Calculated properties

Task: estimate the optB88-vdW//rev-vdW-DF2 result for the reaction CH3CH(CH3)NH2* → CH3CH(CH3)NH* + H* on Al/Cu-terminated θ-CuAl2(101) (remark: the same calculation in rev-vdW-DF2 missed its lab check).
Answer: activation energy (Ea) relative to the adsorbed reactant state 1.01 eV and transition-state energy referenced to the vapor-phase reactant -0.19 eV

Task: estimate the r2SCAN result for an O atom (bonded to 2 Ga and 1 Zn; 3.30 Å from the defect) at an O vacancy (charge 0; the missing O was bonded to 3 Ga and 1 Zn; nearest metals Ga at 1.6 Å, Ga at 1.8 Å, Ga at 2.1 Å, Zn at 2.7 Å and Ga at 3.5 Å) in amorphous ternary oxide containing gallium and zinc in a mole ratio of 5 to 1 (remark: not checked against measurements; a learned potential made the glass; with the core hole its sign may differ).
Answer: initial-state oxygen 1s core-electron binding energy minus its mean value in the film without defects -0.39 eV and initial-state O 1s core-level binding energy shift relative to the same atom in the defect-free structure -0.26 eV

Q: What does r2SCAN give for an In atom (bonded to 5 O; 2.45 Å from the defect) at interstitial H (charge +1; as a hydroxyl; nearest metals Zn at 2.3 Å, In at 2.4 Å, In at 2.6 Å, In at 2.7 Å and In at 3.5 Å) in amorphous In-Ga-Zn oxide (In:Ga:Zn = 3:2:1) (remark: not checked against measurements; a learned potential made the glass; without the cell's charged background, about 0.2 eV higher per unit of positive charge; with the core hole its sign may differ)?
A: The initial-state indium 1s core-electron binding energy minus its mean value in the film without defects is 0.04 eV and the initial-state In 1s core-level binding energy shift relative to the same atom in the defect-free structure is 0.44 eV.

Task: estimate the PBEsol result for a random distribution of Nb on the Ti sublattice of Si2 Ti1 [Fddd] (6.2 per 100 lattice sites, or 19% of the Ti sites).
Answer: typical nearest-neighbor distance d(Nb–Nb) 4.20 angstrom, typical interatomic distance from niobium to the closest titanium atom 3.18 angstrom, typical interatomic distance from niobium to the closest silicon atom 2.57 angstrom, typical nearest-neighbor distance d(Ti–Ti) 3.19 angstrom, typical interatomic distance from titanium to the closest silicon atom 2.53 angstrom and typical nearest-neighbor distance d(Si–Si) 2.51 angstrom

Q: What does RPBE//r2SCAN+rVV10 give for the reaction Ag* + Cl* + HCOOH(g) → Ag(HCOO)* + HCl(g) at a top Ag atom (originally bonded to 4 Cl) on AgCl(100) (1.81 nm² cell) (remark: not checked against measurements; the whole slab distorted, so it may not be the real surface)?
A: The energy change on ligand uptake is 1.07 eV.

Q: What does PBEsol on HSE06 geometries give for interstitial O (charge -2; 0.8 Å into the amorphous InGa3Zn2O8 from the interface; nearest its centre are O at 0.0 Å, Al at 1.8 Å and Ga at 2.0 Å) in a stack of amorphous Al2O3 on amorphous InGa3Zn2O8 (remark: atoms' shifts narrowly missed their lab check; one small model of the interface; includes a wider rearrangement of the stack; atoms move off their sites)?
A: The initial-state contribution to the defect-induced Al 2p binding-energy shift of an atom 1.8 Å from the defect's center is -0.21 eV, the defect-induced ΔEB(Ga 2p) (initial state, one atom 2.0 Å from the defect center, lower of 2 distinct values there) is -0.71 eV, the initial-state Ga 2p core-level shift (CLS) in binding energy due to the defect for a single atom at 2.0 Å from its centre (higher in value of 2 inequivalent sites there) is -0.30 eV, the initial-state contribution to the defect-induced O 1s binding-energy shift of an atom 2.6 Å from the defect's center is -0.48 eV, the initial-state contribution to the defect-induced O 1s binding-energy shift of an atom 2.7 Å from the defect's center is -0.44 eV and the defect-induced ΔEB(O 1s) (initial state, one atom 2.8 Å from the defect center, lower of 2 distinct values there) is -0.34 eV.

Q: What does PBE0-D3(BJ)//ωB97X-D3(BJ) give for the gas-phase dissociative electron attachment e⁻ + Te(NHMe)(NEtMe) → Te(NEtMe)⁻ + NHMe (remark: not checked against measurements)?
A: The thermochemical reaction threshold ΔE(0 K) is 0.32 eV.

Q: What does PBEsol ΔSCF on r2SCAN geometries give for the (C_N–Zr_Al) defect complex in wurtzite AlN (charge 0, atom: Zr with 1 C at 2.04 Å and 4 N at 2.07 to 2.92 Å, part of the defect) (remark: such values missed their lab check, which had only other elements)?
A: The Zr 3d core-level shift with respect to Zr_Al in the +1 charge state is -1.35 eV.

Task: estimate the r2SCAN+rVV10 with PBEsol's Born charges and ε∞ result for a perovskite SrZrO3 supercell of 8 formula units with 2 Zr replaced by Sc and 1 O removed (lowest arrangement found, stress-free, space group Pm, pseudocubic axes a ≤ b ≤ c, single domain at 0 K and fixed strain) (remark: this method missed its lab check).
Answer: lowest eigenvalue of ε(0) 25.3, intermediate principal value of the static permittivity tensor 30.9 and max. principal static k-value 31.7

Task: estimate the HSE06//r2SCAN+rVV10 result for initially bare wurtzite ZnO(10-10), after replacing 1.5 O per nm² by 2 Br each (1.34 nm² cell) (remark: a rebuilt layer, which a real surface needn't reach).
Answer: vacuum potential energy step change from the unmodified surface, relative to the deep-slab potential 0.10 eV

Q: What does optB88-vdW//rev-vdW-DF2 give for CH3CH2O adsorbed on Ru(0001) precovered with 9.8 O per nm² (1.02 nm² cell) (remark: the same calculation in rev-vdW-DF2 missed its lab check on clean surfaces)?
A: The formation energy w.r.t. CH4(g) + H2O(g) + H2(g) is 0.99 eV and the change in adsorption energy relative to the clean surface (positive = weaker binding) is 0.37 eV.

Q: What does r2SCAN with half a core hole give for an O atom (neighbours Ga at 1.82 Å (which has 4 O), Ga at 1.86 Å (4 O), Zn at 2.03 Å (4 O)) in amorphous In-Ga-Zn oxide (In:Ga:Zn = 1:1:2) (defect-free, quenched sample 5, 1 eV broadening, energy scale calibrated to ZnO's measured peak) (remark: not checked against measurements; a learned potential made the glass)?
A: The O K-edge absorption cross section at the 1st of 2 peaks is 1.73 Mb and the absolute height of the 2nd of 2 peaks in the oxygen K-edge absorption spectrum is 0.46 Mb.